Simulation summary

We ran r²SCAN+U on Ti_i in Na2SrMnV2O8 (space group P2_1/c) and found that its change in total cell magnetisation on addition of one titanium atom is 2 Bohr magnetons.